DFT results

Q: What does PET-OMat-S (machine-learned potential) give for Ti2AlC MAX phase (P63/mmc)?
A: The lowest zone-centre optic mode frequency (negative when imaginary) is 92.76 1/cm.